[transition-state theory on optB88-vdW//r2SCAN+rVV10] a-Si3N4 with 4.3 NH2/nm² and 4.3 NH/nm², reaction [C5H7O2]* + HfCp(NMe2)3 → NMe2* + [C5H7O2]Hf(C5H5)(NMe2)2 (HfCp(NMe2)3 = (cyclopentadienyl)tris(dimethylamido)hafnium) at a full inhibitor layer of acetylacetone (enol) (bound by Hacac + NH2* → C5H7O2* + NH3; 3.4 per nm²), less one molecule per cell,, A = 1.16 nm², P = 10 Pa (remark: not checked against measurements; from a constrained structure, not a true saddle; its edge-sharing tetrahedra may be unusually reactive; one patch of a glass that a learned potential made; the slab has a lower form; with estimated vibrations): log10[k(250 °C)/s⁻¹] for the adsorbed precursor state reacting = -31.2
[transition-state theory on HSE06-D3(BJ)//r2SCAN+rVV10] amorphous SiO2 surface with an OH density of 4.1 nm⁻², reaction O-[C8H11O2Si]* + MoO2Cl2 → O-MoOCl2(O[C8H11O2Si])* at a full inhibitor layer of trimethoxy(phenyl)silane (bound by SiPh(OMe)3 + H* → SiC8H11O2* + CH4O; 2.1 per nm²), less one molecule per cell,, A = 1.45 nm², P = 10 Pa (remark: not checked against measurements; one patch of a glass that a learned potential made; the reference layer relaxed to a lower form; the slab has a lower form; with estimated vibrations): log10[k(400 °C)/s⁻¹] for the adsorbed precursor state reacting = -1.9